- AgHF2 (P63/mmc): PBEsol computed E<sub>g</sub> 1.44 eV